| Crystal | Symmetry | Case | Method | Result |
|---|---|---|---|---|
| trigonal indium aluminum nitride (In2AlN3) | P-3m1, No. 164 | under 8 GPa pressure | PBE | volume 11 Å³/atom |
| orthorhombic TiTaHfAl9 intermetallic | Fmm2, No. 42 | - | revTPSS | density of states within about 0.4 eV of the Fermi level 0.310 states/eV per atom |